| Formula | System | Method | Remark | Result |
|---|---|---|---|---|
| amorphous Si3N4 with 4.3 NH2 and 4.3 NH per nm² | bis(acetylacetonato)dicarbonylruthenium adsorbed, 2.33 nm² cell | r2SCAN+rVV10 | one patch of a glass that a learned potential made; the slab has a lower form | d_min(O_molecule–H_surface) 2.22 Å; Bader net charge of the adsorbate -0.04 e |
| a-Ta2O5 with an OH site density of 4.7 sites/nm² | MoO2Cl2 adsorbed on a full inhibitor layer of acetylacetone (enol) (bound by Hacac + OH* → C5H7O2* + H2O; 3.1 per nm²), less one molecule per cell,, A = 1.27 nm² per cell | r2SCAN+rVV10 | one patch of a glass that a learned potential made; the slab has a lower form | d_min(O_molecule–H_surface) 1.71 Å; d_min(Mo_molecule–O_surface) 2.36 Å; closest approach of the molecule's Mo to any inhibitor O atom 2.02 Å; vertical distance of the precursor's Mo above the undisturbed layer's highest heavy atom -2.1 Å; Bader net charge of the adsorbate -0.23 e |
| a-Al2O3 with an OH site density of 7.2 sites/nm² | tris(acetylacetonato)ruthenium adsorbed, A = 2.22 nm² per cell | r2SCAN+rVV10 | a lower, reacted state exists; one patch of a glass that a learned potential made; the slab has a lower form | d_min(O_molecule–H_surface) 1.81 Å; Bader net charge of the adsorbate 0.01 e |
| disordered RuO2 layer on Ru(0001), with 3.8 OH per nm² (a model of ruthenium's native oxide) | dicarbonyl(cyclopentadienyl)(ethyl)ruthenium adsorbed, A = 1.57 nm² per cell | r2SCAN+rVV10 | one patch of a glass that a learned potential made | d_min(O_molecule–H_surface) 2.25 Å; Bader net charge of the adsorbate 0.07 e |
| θ-TaN(0001) terminated by a full layer of NH at the next N sites | Mo(CO)6 adsorbed, A = 0.89 nm² per cell | r2SCAN+rVV10 | - | d_min(O_molecule–H_surface) 2.45 Å; Bader net charge of the adsorbate -0.06 e |